Simulation summary

## chalcopyrite AgGaS2 [I-42d, tetragonal], +3% uniaxial strain along [100], other dimensions held
HSEsol results
theoretical smallest direct gap: 2.061 eV
observed: unstrained AgGaS2 (I-42d): band gap = 2.56 eV

## SrSb4O6Br2 [I4/mmm, tetragonal]
HSE06+D3 results
theoretical smallest direct gap: 1.569 eV

## PbBrCl [Cmmm, orthorhombic]
r2SCAN results
theoretical smallest direct gap: 3.259 eV

## PAt3 [R-3, rhombohedral], on the lattice of AsAt3
rev-vdW-DF2 results
theoretical smallest direct gap: 1.427 eV

## SiN2 [Pa-3, cubic]
GFN1-xTB (tight binding) results
theoretical smallest direct gap: 6.988 eV

## LuBr3 [P63/m, hexagonal]
PBEsol+SOC results
theoretical smallest direct gap: 2.989 eV

## Ge3SnSe2Te2 [P4mm, tetragonal]
HSE06 results
theoretical smallest direct gap: 0.701 eV

## Ga2SSe2 [C2/m, monoclinic]
r2SCAN results
theoretical smallest direct gap: 0.901 eV

## BaB2HfO6 [R-3, rhombohedral]
LC-ωPBE results
theoretical smallest direct gap: 12.35 eV

## HfSnMo2O10 [P-1, triclinic]
HSE06 results
theoretical smallest direct gap: 4.609 eV

## Bi2Te3 [Fdd2, orthorhombic]
HSE06 results
theoretical smallest direct gap: 0.774 eV
observed: Bi2Te3 (R-3m): smallest direct gap = 0.18 eV

## ScSeF [Pmmn, orthorhombic]
r2SCAN+D3(BJ) results
theoretical smallest direct gap: 1.838 eV

## In3GaTeSe3 [R3m], -2.4% uniaxial strain along [11-20]
HSE06+D3 results
theoretical smallest direct gap: 0.817 eV
energy relative to the unstrained cell: 3.570 meV/atom
uniaxial stress, positive in tension: -2.127 GPa

## Ba4SbTe2I [I4/mmm, tetragonal]
HSE06 results
theoretical smallest direct gap: 1.275 eV

## SrBi2PbO6 [R3, rhombohedral], on the lattice of SrBi2TiO6
PBEsol results
theoretical smallest direct gap: 2.059 eV

## C14H16N2O6 [P-1], at 4 GPa
rVV10 results
remark: doubtful: the cell isn't fully relaxed
theoretical smallest direct gap: 1.710 eV

## ordered Mg0.25Hg0.75Se [R3m, rhombohedral]
r2SCAN0 results
theoretical smallest direct gap: 1.153 eV

## HgInTeI [P3m1, trigonal], +1.6% biaxial strain in the (0001) plane
LDA results
theoretical smallest direct gap: 0.489 eV

## ordered Si0.5Ge0.5O2 [I-4, tetragonal], +3.6% shear strain between [100] and [001]
HSE06 results
theoretical smallest direct gap: 6.830 eV
energy relative to the unstrained cell: 1.560 meV/atom
shear stress: 0.900 GPa

## Mg2PbF6 [P-31m, trigonal]
mTASK results
theoretical smallest direct gap: 8.088 eV

## Sr2SnH8 [C2/m, monoclinic]
r2SCAN results
theoretical smallest direct gap: 2.960 eV

## Zn6STe5 [P3m1, trigonal]
HSE06 results
theoretical smallest direct gap: 1.442 eV

## MgGa2O4 [Cmce, orthorhombic]
HSEsol results
theoretical smallest direct gap: 3.684 eV

## CaSn2S3 [P-3m1], at 1.5 GPa
r2SCANh+SOC results
theoretical smallest direct gap: 0.922 eV
median energy of the optical transitions: 4.011 eV